First-principles data

Formula  System  Method  Remark  Result
gaseous GaBr3(NHMe2)  name: tribromo(dimethylamine)gallium  binary-encounter-Bethe (BEB) theory on Hartree-Fock orbitals with an ωB97M-V threshold  not checked against measurements  electron-impact TICS at 100 eV 20.7 Å²; electron-impact TICS at 200 eV 16.1 Å²; electron-impact TICS at 500 eV 9.44 Å²; electron-impact TICS at 1000 eV 5.76 Å²
rutile TiO2 with 2 Y for Ti and 1 O vacancy in 8 formula units  lowest arrangement found, (001) film at 0% biaxial strain, space group Imm2, the ideal rutile cell's axes a ≤ b  PBEsol on r²SCAN+rVV10 geometries  not checked against measurements  average Born effective charge of O along the a axis -2.60 e; average Born effective charge of O along the b axis -2.60 e; average c-axis Born charge of oxygen -2.99 e
V_O+NH near the interface of amorphous Al2O3 on amorphous InGaZnO4  0.4 Å into the amorphous Al2O3 from interface 2  HISS  one site in one model; shallow levels aren't counted; the passivant doesn't stay bonded at the defect; includes a wider rearrangement of the stack; a charge that is stable in HSE06 wasn't tried in r2SCAN  thermodynamically stable charge state with EF at the valence band maximum of amorphous InGaZnO4 4 e; thermodynamically stable charge state for EF at the a-InGaZnO4 CBM 0.00 e
amorphous indium zinc oxide (1:5 In:Zn) with one O replaced by N  at an O site originally bonded to Zn at 1.96 Å, Zn at 1.98 Å, Zn at 2.00 Å, In at 2.23 Å  HISS  a learned potential made the glass; not checked against measurements, and a related check on crystals missed; one site in one model  trap depth Ec − Et (+1/-1) 1.15 eV; trap level Et − Ev (+1/-1) 1.67 eV